First-principles data

substitutional N at the O site with added H near the interface between amorphous Al$_{2}$O$_{3}$ and bixbyite In$_{2}$O$_{3}$(001) (0.1 Å into the bixbyite In2O3 from interface 1) was studied in r2SCAN (remark: one site in one model; not checked against measurements), where its binding energy (positive if bound) relative to interstitial H 7.3 Å into the bixbyite In2O3 (Fermi level at mid-gap of bixbyite In2O3) equals 1.26 eV and its binding energy (positive if bound) relative to interstitial H 7.3 Å into the bixbyite In2O3 (Fermi level at the CBM of bixbyite In2O3) equals 1.66 eV.